First-principles data

1. Ti2Os3P2 in R3m: HSE06 (remark: without LO-TO splitting) maximum zone-center phonon frequency (no LO-TO splitting) 348 cm-1
2. Hf2ZrTa3Mn6 in Cmmm: PBEsol (remark: doubtful: it relaxed to a cell whose proportions differ from the given one's by over 8%) volume 15 Å³/atom
3. LaYO3 (lanthanum yttrium oxide) in P-6m2: r²SCAN lowest ω_opt(Γ) (< 0 if imaginary) 94.63 cm-1, orientation-averaged phonon thermal conductivity at 300 K 12.13 W/m-K, κph(300 K) perpendicular to the c axis 9.895 W/m-K, c-axis κ_lat at 300 K 16.60 W/m-K, isotropic average of the lattice thermal conductivity tensor at 300 K in the absence of isotopic disorder 12.14 W/m-K
4. half-Heusler NbIrGe in F-43m: HSE06 (remark: without LO-TO splitting) maximum zone-center phonon frequency (no LO-TO splitting) 224 cm-1
5. NaBiZr2O6 in Imm2: r2SCAN+D3(BJ)-ATM formation energy per atom -2.8 eV per atom
6. LaRh2Zn3 in P6/mmm: PBEsol lowest ω_opt(Γ) (< 0 if imaginary) 85.70 cm-1
7. Sn6Si3Ge in R3m, ε_[11-20] = +1%, uniaxial: r²SCAN computed energy band gap 0.0 eV
8. Sc3InO in Pmmm: MACE-MPA-0 (machine-learned potential) shear modulus (VRH average) 50.46 GPa, isotropic Young's modulus in the Voigt–Reuss–Hill (VRH) scheme 126.1 GPa, ν_VRH 0.250, polycrystalline P-wave velocity 5.595 km/s, polycrystalline shear wave velocity 3.232 km/s, Debye temperature from elastic wave velocities 405.6 K
9. RePtMo2S8 in P-6m2: rVV10 bulk elastic modulus 49 GPa
10. In3AsS3 in Cm: MACE-MPA-0+D3(BJ) (machine-learned potential) bulk elastic modulus 33 GPa
11. KNaBa2Br6 in R3, +0.75% biaxial strain in the (0001) plane: evGW@r2SCAN computed direct gap Eg,dir 7.553 eV
12. MgZnSe2 in P-4m2: PET-OMAD-S (machine-learned potential) volume 24 Å³/atom
13. TiPtSi in F-43m, +2% equibiaxial strain in (110): r²SCAN D_calc 8.697 g/cm³, mean nearest-neighbor separation 2.544 Å, min. Ti–1NN distance 2.549 Å, distance from Ti to its farthest first-shell neighbor 2.576 Å, ε⊥ (normal to the (110) plane) -1.639 %
14. YTi3 in P63/mmc: optB88-vdW electronic density of states near the Fermi level (within about 0.2 eV) 1.325 states/eV per atom
15. K3Ta2BiO9 in P-3m1: r2SCAN+D3(BJ)-ATM formation energy per atom -2.4 eV per atom
16. ScGaAlN3 in I4mm: LDA volume 10 Å³/atom
17. In2Al3GaP4Sb2 in Cm: PBEsol formation energy per atom -0.2 eV per atom
18. Ta2Ru3VN6 in P-6m2: PBEsol formation energy per atom -0.1 eV per atom
19. Co2FePb in Fm-3m: SCAN total magnetic moment per atom 1.5 μB per atom
20. NaAgAl2S4 in I-4, -1% equibiaxial strain in (001): HSE06 computed energy band gap 3.6 eV
21. Al5N2P2As in Imm2: r²SCAN electron band mass 0.40 m0
22. beta-zinc molybdate, ε_[001] = +1.5%, uniaxial: MACE-MPA-0 (machine-learned potential) E(ε) − E(0) 1.159 meV per atom, uniaxial stress σ (positive in tension) 2.172 GPa
23. Ti2VAu in Ama2: PBEsol lowest ω_opt(Γ) (< 0 if imaginary) 101.0 cm-1, λe-ph 0.369, conduction-electron mean free path at 300 K 3.922 nm
24. cubic boron arsenide in F-43m, applied [110]–[001] shear of +3.38%: r2SCAN0 computed direct gap Eg,dir 4.372 eV [experiment: unstrained BAs (F-43m): smallest direct gap 4.12 eV (298 K, ellipsometry)]